Computed values

Compound; Space group; Case; Method; Remark; Result
La4Te3S; R-3m; -; DFT (PBEsol); -; energy of formation -1.75 eV/atom
Ni5Mn; Cmmm, No. 65; (100) surface plane, 5.2 Å film; vdW-DF2; doubtful: it includes the strain energy of another functional's geometry; surface energy 1.73 J/m2
Al5In2AsSb6; Imm2, No. 44; -; HSE06 hybrid DFT; -; "lattice constant a 4.383 Å; lattice constant b 4.398 Å; lattice constant c 43.47 Å"
Fe5B2; Cmmm; (100) surface, 4.3 Å film; HSE06 hybrid DFT; -; "density of states within about 0.2 eV of the Fermi level 0.176 states/eV per atom; spin polarisation near the Fermi level -3.75 %; largest spin moment on one atom 3.265 μB"
AlGa2As3; R3, No. 146; neutral vacant arsenic site (Va(As)) (site 3 of 4), 48-atom cell, from the pure elements; r²SCAN+rVV10; doubtful: it includes the strain energy of another functional's geometry; defect formation energy 3.94 eV
ZrTaCoSi2; I-4m2; (100) surface, 7.5 Å film; DFT (PBEsol); -; surface energy 2.07 J/m2
CuNi3Pt12; P4/mmm, No. 123; substitutional silver impurity at the platinum site (Ag(Pt)) (site 3 of 5), 8.33% Ag; DFT (PBEsol); doubtful; net spin moment of the cell 3.15 μB
ordered Mg0.25Cd0.25Zn0.5Se; Cm, No. 8; (010) surface plane, 10.3 Å film; DFT (PBEsol); -; ionization energy 5.78 eV
ZnPt3V2; P4/mmm, No. 123; -; BEEF-vdW; -; density of states within about 0.2 eV of the Fermi level 0.631 states/eV per atom
ordered Sn0.25Si0.75O2; C2, No. 5; neutral vacant silicon site (Va(Si)) (site 1 of 2), 24-atom cell, from the pure elements; SevenNet-0+D3(BJ) (machine-learned potential); -; defect formation energy 15.59 eV
TiRb2Br4I2; C2/m, No. 12; -; DFT (PBEsol); -; volume 34.3 Å³/atom
Cu3Pt; Pm-3m, No. 221; (111) surface plane, 4.2 Å film; DFT-LDA; doubtful: it includes the strain energy of another functional's geometry; surface energy 1.93 J/m2
AlZn2Ca5; Fmmm, No. 69; neutral vacant aluminum site (Va(Al)), 32-atom cell, from the pure elements; r²SCAN+D3(BJ); -; defect formation energy 1.15 eV
RuNi6Zn; P4/mmm; neutral Ru-on-Zn antisite, 32-atom cell, from the pure elements; r2SCAN meta-GGA; doubtful: the cells may be in different spin or electronic states, so their differences needn't come from the stated change; defect formation energy -0.53 eV
Sn8Co; P-62m, No. 189; (10-10) surface plane, 6.9 Å film; HSE06 hybrid DFT; doubtful: it includes the strain energy of another functional's geometry; surface energy 0.28 J/m2
SnCdK2; Cmcm, No. 63; neutral vacant cadmium site (Va(Cd)), 32-atom cell, from the pure elements; AM05; doubtful: it includes the strain energy of another functional's geometry; defect formation energy 1.24 eV